Simulation summary

Compound; Space group; Theory; Shear modulus [GPa]; Young's modulus (Y) [GPa]; lab value
Hf2MoSi2; P4/mbm; DFT (r2SCAN); 118; 292; -
defect chalcopyrite CdIn2Se4; -; r2SCAN+rVV10; 16; 42; -
Pt6InSn; Fm-3m, No. 225; DFT (r2SCAN); 70; 191; -
Ti2TcAl; Fm-3m, No. 225; DFT (r2SCAN); 72; 188; -
ordered SrSe0.5S0.5; R-3m, No. 166; DFT (r2SCAN); 32; 79; -
Au2SnF8; P-1, No. 2; DFT (r2SCAN); 11; 29; -
Tl2PbBi; P4mm; DFT (r2SCAN); 11; 29; -
K2MnV2O7; P-421m; r2SCAN+U; 17; 44; -
TaW4; R-3m, No. 166; DFT (r2SCAN); 135; 352; Ta0.2W0.8 (alloy, Im-3m): Young's modulus = 321 GPa (polycrystal, powder metallurgy, read from smoothed curve)
Sr2CeO4; Pbam, No. 55; DFT (r2SCAN); 50; 129; -
CaIr2GaGe; I4mm, No. 107; DFT (r2SCAN); 62; 160; -
CoBe3; I4/mmm, No. 139; DFT (r2SCAN); 110; 269; -
CaPt; Cmcm, No. 63; DFT (r2SCAN); 29; 76; -
NiZn4; I4/m, No. 87; DFT (r2SCAN); 50; 132; -
MoSBr; F-43m, No. 216; r2SCAN+rVV10; 39; 98; -
K2Dy4Cu4S9; C2/m, No. 12; r2SCAN+rVV10; 38; 95; -
Sn(CO3)2; Pa-3, No. 205; r2SCAN+rVV10; 23; 62; -
LiCdAsO4; Cmcm, No. 63; r2SCAN+rVV10; 37; 99; -
NiTa2O6; P42/mnm; r2SCAN+U+rVV10; 95; 248; -
Y2MnCo2; Cmce, No. 64; DFT (r2SCAN); 28; 74; -
Sr2PdIn6; P-3m1, No. 164; DFT (r2SCAN); 17; 45; -
Ti4OsBi2; I4/mcm, No. 140; DFT-PBEsol; 53; 135; -
Ba8As5Cl; I-4, No. 82; r2SCAN+rVV10; 19; 48; -
BaSrAlTaO6; F-43m, No. 216; DFT (r2SCAN); 113; 281; -
PbV12O30; P1; r2SCAN+U; 40; 102; -
Ta7Nb8TlC16; P-1, No. 2; DFT (r2SCAN); 193; 477; -
Y4GaSe3; Pm-3m, No. 221; r2SCAN+rVV10; 49; 121; -
Ti2SnO6; P-31m, No. 162; DFT (r2SCAN); 119; 303; -
Eu3InO; Pm-3m, No. 221; r2SCAN+rVV10; 26; 68; -
kappa-Hf9W4B; -; DFT (r2SCAN); 77; 199; -
V4AlGeC2; P-6m2, No. 187; DFT (r2SCAN); 129; 317; -
Ba8Sr7Bi8In8IrO48; P1, No. 1; DFT-PBEsol; 54; 140; -